| Compound | Space group | System | Method | Net moment [μB/atom] |
|---|---|---|---|---|
| Fe2 Mn1 Ni1 | P3m1, no. 156 | (11-20) slab, 4.9 Å thick | r2SCAN+rVV10 | 2.67 |